DFT results

Crystal & Space group & Method & Result \\
\hline
Hg$_5$S$_4$O$_{14}$ & C2 & rev-vdW-DF2 & mass density 5.77 g cm⁻³; energy relative to competing phases 28 meV atom⁻¹ \\
Ti$_{11}$Fe$_{25}$Ge$_{12}$ & P4/mmm & DFT (r2SCAN) & mass density 8.23 g cm⁻³; energy relative to competing phases 118 meV atom⁻¹; cohesive energy 4.72 eV atom⁻¹; D(E$_F$) 0.14 per eV per atom \\
Co$_5$CdIn$_{10}$ & P2/m & DFT (r2SCAN) & mass density 8.16 g cm⁻³; energy relative to competing phases 54 meV atom⁻¹; cohesive energy 3.00 eV atom⁻¹; D(E$_F$) 0.23 per eV per atom \\
Mg$_2$ZnN$_2$ & Ibca & DFT (r2SCAN) & mass density 3.97 g cm⁻³; energy relative to competing phases 19 meV atom⁻¹; cohesive energy 3.55 eV atom⁻¹ \\
Be$_5$Si$_3$ & P6$_3$/mmc & DFT (PBEsol) & mass density 2.17 g cm⁻³; energy relative to competing phases 325 meV atom⁻¹; D(E$_F$) 0.29 per eV per atom \\
MoSi2N4 & P63/mmc & DFT (r2SCAN) & mass density 4.73 g cm⁻³; energy relative to competing phases -58 meV atom⁻¹; cohesive energy 5.97 eV atom⁻¹ \\
Mg$_6$Ti$_3$C$_2$O$_7$ & P-3m1 & DFT (r2SCAN) & mass density 4.09 g cm⁻³; energy relative to competing phases 10 meV atom⁻¹; cohesive energy 5.83 eV atom⁻¹; D(E$_F$) 0.12 per eV per atom \\
InGaTe2 & I-42d & r2SCAN+rVV10 & mass density 5.63 g cm⁻³; cohesive energy 2.93 eV atom⁻¹ \\
PaOsSb & F-43m & DFT (r2SCAN) & mass density 12.67 g cm⁻³; energy relative to competing phases 40 meV atom⁻¹; cohesive energy 6.12 eV atom⁻¹ \\
CsRb$_2$Ag$_2$GaS$_4$ & P2$_1$/c & r2SCAN+rVV10 & mass density 3.89 g cm⁻³; energy relative to competing phases 30 meV atom⁻¹; cohesive energy 3.38 eV atom⁻¹ \\
CaC6 & P6/mmm & DFT (r2SCAN) & mass density 2.56 g cm⁻³; energy relative to competing phases 42 meV atom⁻¹; cohesive energy 6.88 eV atom⁻¹; D(E$_F$) 0.22 per eV per atom \\
Pa$_2$Te & P4/nmm & r2SCAN+D4 & mass density 12.61 g cm⁻³; energy relative to competing phases 233 meV atom⁻¹; D(E$_F$) 1.33 per eV per atom \\